{"formula": "glassy Bi0.7Al0.3O1.5", "xc": "r2SCAN+rVV10", "remark": "a learned potential made the glass", "density (d) [g/cm3]": 7.247, "elastic modulus (E) [GPa]": 50.5, "average cation CN": 4.74, "mean bond length [Å]": 2.146, "formation energy [eV atom⁻¹]": -1.86}
{"formula": "amorphous Hf76Mg24 oxide", "xc": "r²SCAN", "remark": "a learned potential made the glass", "static dielectric constant ε0": 17.6}
{"formula": "glassy Ti0.74La0.26O1.87", "xc": "r²SCAN", "remark": "a learned potential made the glass", "static dielectric constant ε0": 26.2}
{"formula": "glassy As20Ge37Se43", "xc": "r2SCAN+D3", "remark": "a learned potential made the glass", "formation energy [eV atom⁻¹]": -0.0699}
{"formula": "glassy Nb0.79Ti0.21O2.395", "xc": "r2SCAN with HSE06's shift", "remark": "a learned potential made the glass", "theoretical Tauc gap [eV]": 4.14, "optical constant n at 633 nm": 2.192}
{"formula": "amorphous Fe73B20Ta7", "xc": "r²SCAN", "remark": "a learned potential made the glass", "density (d) [g/cm3]": 8.412, "average coordination number": 12.2, "mean bond length [Å]": 2.499, "formation energy [eV atom⁻¹]": 0.0223}
{"formula": "glassy In0.78Sn0.22O1.61", "xc": "r2SCAN+rVV10", "remark": "a learned potential made the glass", "density (d) [g/cm3]": 6.722, "elastic modulus (E) [GPa]": 103, "average cation CN": 5.62, "mean bond length [Å]": 2.132, "formation energy [eV atom⁻¹]": -1.76}
{"formula": "glassy B0.41K0.28Si0.22Al0.09O1.33", "xc": "r2SCAN with HSE06's shift", "remark": "a learned potential made the glass", "theoretical Tauc gap [eV]": 6.67, "optical constant n at 633 nm": 1.464}
{"formula": "amorphous B65Al18Zr17 oxide", "xc": "r2SCAN+rVV10", "remark": "a learned potential made the glass", "density (d) [g/cm3]": 2.857, "elastic modulus (E) [GPa]": 64.2, "average cation CN": 3.89, "mean bond length [Å]": 1.672, "formation energy [eV atom⁻¹]": -2.84}
{"formula": "glassy Al0.54Ba0.25Si0.16Sr0.05O1.43", "xc": "r2SCAN with HSE06's shift", "remark": "a learned potential made the glass", "theoretical Tauc gap [eV]": 5.66, "optical constant n at 633 nm": 1.682}
{"formula": "amorphous Zr69Nb21Ge5Te5 oxide", "xc": "r2SCAN+rVV10", "remark": "a learned potential made the glass", "density (d) [g/cm3]": 5.292, "elastic modulus (E) [GPa]": 124, "average cation CN": 6.20, "mean bond length [Å]": 2.089, "formation energy [eV atom⁻¹]": -3.25}
{"formula": "amorphous Fe71P17Ge12", "xc": "r²SCAN", "remark": "a learned potential made the glass", "density (d) [g/cm3]": 7.262, "average coordination number": 11.8, "mean bond length [Å]": 2.574, "formation energy [eV atom⁻¹]": -0.0743}
{"formula": "amorphous Sb28Ga19Te53", "xc": "r2SCAN+rVV10", "remark": "a learned potential made the glass", "density (d) [g/cm3]": 5.632, "elastic modulus (E) [GPa]": 24.9, "average coordination number": 2.97, "mean bond length [Å]": 2.781, "formation energy [eV atom⁻¹]": -0.125}
{"formula": "glassy Sn0.51Ga0.27Si0.12Zn0.1O1.765", "xc": "r2SCAN+rVV10", "remark": "a learned potential made the glass", "density (d) [g/cm3]": 5.696, "elastic modulus (E) [GPa]": 122, "average cation CN": 5.18, "mean bond length [Å]": 1.983, "formation energy [eV atom⁻¹]": -1.94}
{"formula": "glassy Ge24Se60Si16", "xc": "r2SCAN+D3", "remark": "a learned potential made the glass", "formation energy [eV atom⁻¹]": -0.276}
{"formula": "glassy Sb53Se34Te13", "xc": "r2SCAN with HSE06's shift", "remark": "a learned potential made the glass; this method failed a lab check: Tauc gap, between like materials", "theoretical Tauc gap [eV]": 0.646}
{"formula": "glassy Si0.7Ge0.25P0.05O2.025", "xc": "r²SCAN", "remark": "a learned potential made the glass", "static dielectric constant ε0": 4.33}
{"formula": "glassy Ge29Sb11Se60", "xc": "r2SCAN with HSE06's shift", "remark": "a learned potential made the glass; this method failed a lab check: Tauc gap, between like materials", "theoretical Tauc gap [eV]": 1.41}
{"formula": "glassy Ge19Se58Te23", "xc": "r²SCAN", "remark": "a learned potential made the glass", "static dielectric constant ε0": 12.7}
{"formula": "glassy Si0.59P0.27Al0.14O2.065", "xc": "r²SCAN", "remark": "a learned potential made the glass", "static dielectric constant ε0": 4.15}
{"formula": "amorphous Si67La28Al5 oxynitride with 19% N", "xc": "r2SCAN with HSE06's shift", "remark": "a learned potential made the glass", "optical constant n at 633 nm": 1.760}
{"formula": "glassy Ta0.57Ga0.34La0.09O2.07", "xc": "r2SCAN with HSE06's shift", "remark": "a learned potential made the glass", "theoretical Tauc gap [eV]": 4.97, "optical constant n at 633 nm": 1.985}
{"formula": "melt-quenched amorphous Co14Fe61P25", "xc": "r²SCAN", "remark": "a learned potential made the glass", "density (d) [g/cm3]": 7.169, "average coordination number": 12.0, "mean bond length [Å]": 2.542, "formation energy [eV atom⁻¹]": -0.164}
{"formula": "glassy Ge26Se64Sn10", "xc": "r2SCAN+rVV10", "remark": "a learned potential made the glass", "density (d) [g/cm3]": 4.496, "elastic modulus (E) [GPa]": 17.1, "average coordination number": 2.69, "mean bond length [Å]": 2.464, "formation energy [eV atom⁻¹]": -0.236}
{"formula": "glassy Ge9Se84Te7", "xc": "r2SCAN+rVV10", "remark": "a learned potential made the glass", "density (d) [g/cm3]": 4.328, "elastic modulus (E) [GPa]": 12.9, "average coordination number": 2.19, "mean bond length [Å]": 2.397, "formation energy [eV atom⁻¹]": 0.0108}
{"formula": "glassy Hf0.75Al0.13Si0.12OxNy (N/(N+O) = 0.16)", "xc": "r2SCAN with HSE06's shift", "remark": "a learned potential made the glass", "theoretical Tauc gap [eV]": 4.41, "optical constant n at 633 nm": 2.098}
{"formula": "glassy As15Ge16S40Se29", "xc": "r2SCAN+rVV10", "remark": "a learned potential made the glass", "density (d) [g/cm3]": 3.359, "elastic modulus (E) [GPa]": 12.3, "average coordination number": 2.47, "mean bond length [Å]": 2.299, "formation energy [eV atom⁻¹]": -0.142}
{"formula": "glassy In0.86Sn0.14O1.57", "xc": "r²SCAN", "remark": "a learned potential made the glass", "static dielectric constant ε0": 16.6}
{"formula": "melt-quenched amorphous B11Cu44Ni16Zr29", "xc": "r²SCAN", "remark": "a learned potential made the glass", "density (d) [g/cm3]": 7.689, "average coordination number": 11.6, "mean bond length [Å]": 2.680, "formation energy [eV atom⁻¹]": -0.158}
{"formula": "glassy Si0.45N0.55 (mass density 2.624 g cm⁻³)", "xc": "r2SCAN with HSE06's shift", "remark": "a learned potential made the glass; this method failed a lab check: refractive index", "optical constant n at 633 nm": 2.111}
{"formula": "amorphous HfO₂–SiO₂–Ta₂O₅–TiO₂ (63.4 mol% HfO₂, 16.1 mol% SiO₂, 7.5 mol% Ta₂O₅, 12.9 mol% TiO₂)", "xc": "r2SCAN with HSE06's shift", "remark": "a learned potential made the glass", "theoretical Tauc gap [eV]": 4.65, "optical constant n at 633 nm": 2.033}
{"formula": "glassy Hf0.72Mg0.13Si0.09Al0.06O1.84", "xc": "r²SCAN", "remark": "a learned potential made the glass", "static dielectric constant ε0": 15.4}